According to r2SCAN meta-GGA, an ordered alloy with Li on 1 of 16 Ru sites in Ru (space group P6_3/mmc) (neutral Ru15Li cell of symmetry P-6m2, in tension along [0001], other stresses relaxed) (remark: run without spin, though a magnetic state lies lower at the highest stress) has an ε_trans (⊥ load, ⊥ [2-1-10]) at ε_axial = +15% of -2.8 %, an ε_trans (⊥ load, ⊥ [2-1-10]) at ε_axial = +17.5% of -3.1 % and an ε_trans (⊥ load, ⊥ [2-1-10]) at ε_axial = +20% of -3.6 %.